DFT results

GLLB-SC gives rhombohedral Na4CdAs2 in R-3m, No. 166 an electron effective mass of 0.21 electron masses.
rSCAN predicts that BaSrZr2O6 in Imm2 (+1% uniaxial strain along [100]) has an electron effective mass of 0.69 electron masses.
rev-vdW-DF2 predicts that triclinic ScPS4 in P-1, No. 2 (biaxial ε∥ = -2.25%, (001) plane) has an electron effective mass of 0.93 electron masses.
LDA predicts that Sr2ZnPBi in P21/m (remark: doubtful: the gap is so narrow that the bands may be inverted) has an electron effective mass of 0.44 electron masses.
rMS-RPBEl gives Ba3SrGe2O6 in P-3m1 (-2% biaxial strain in the (10-10) plane) (remark: doubtful) an electron effective mass of 1.25 electron masses.
r²SCAN predicts that monoclinic Ca4H6BrCl in C2/m, No. 12 (uniaxial strain ∥ [010]: +3%) (remark: doubtful) has an electron effective mass of 0.60 electron masses.
GGA-PBEsol gives kyanite (Al2SiO5) (biaxial ε∥ = -2.4%, (100) plane) an electron effective mass of 0.41 electron masses.
HSE gives rhombohedral SrLa2SnO6 in R3, No. 146 (biaxial ε∥ = +1%, (0001) plane) an electron effective mass of 0.50 electron masses.
PBEsol+D3(BJ) gives orthorhombic Li2MgBr4 in Cmmm, No. 65 an electron effective mass of 0.31 electron masses.
LDA gives Li9BiSb2 in Immm (+1.5% biaxial strain in the (001) plane, other dimensions held) (remark: doubtful) an electron effective mass of 0.37 electron masses.
r²SCAN gives orthorhombic ordered Ga0.8Al0.2P0.4As0.6 in Imm2, No. 44 (biaxial ε∥ = +1.2%, (010) plane) (remark: doubtful) an electron effective mass of 0.10 electron masses.
r2SCAN+D3(BJ) gives orthorhombic C2F3N in Cmc21, No. 36 (at 3 GPa) an electron effective mass of 2.07 electron masses.